{"formula": "Bi2Ge2S5", "sg": "P-3m1", "case": "p-type conduction", "xc": "HSE06+SOC", "highest power factor over relaxation time (900 K) [×10¹⁰ W/(m K² s)]": 57}
{"formula": "TiGa2O5", "sg": "P21", "case": "p-type conduction", "xc": "HSE06+SOC", "highest power factor over relaxation time (900 K) [×10¹⁰ W/(m K² s)]": 17}